DFT results

- CuBe₂AlTe₄ (010) surface (space group Pmn2₁): r²SCAN+rVV10 surface energy per unit area 0.46 J m⁻²